monoclinic LuLi₃Ag₂ in #12 by AM05 (remark: doubtful: it includes the strain energy of another functional's geometry) → energy of mixing ΔE_mix (reference states: LuAg₅ and LuLi₅, both in space group C2/m) -75.90 meV atom⁻¹